* Li2TaNbO4 [No. 164], superlattice, 2/2 stacking: DFT-PBEsol calculated band-gap energy 1.51 eV